First-principles data

| compound | space group | theory | bulk modulus K [GPa] |
|---|---|---|---|
| Cu2MnSbS4 | I-42m | PBEsol | 73 |